Simulation summary

gaseous AsFBr, name: bromofluoroarsenic; ωB97M-V//ωB97X-D3(BJ) (remark: a ground state's spin is unsure); As 4p share of the extra electron's orbital in the relaxed anion 87 %; Br 4p share of the extra electron's orbital in the relaxed anion 6 %; F 2p share of the extra electron's orbital in the relaxed anion 5 %; root-mean-square radius of the extra electron's orbital in the relaxed anion 1.8 Å
gaseous AsO, name: arsenic monoxide; ωB97M-V//ωB97X-D3(BJ); As 4p share of the extra electron's orbital in the relaxed anion 73 %; O 2p share of the extra electron's orbital in the relaxed anion 24 %; root-mean-square radius of the extra electron's orbital in the relaxed anion 1.8 Å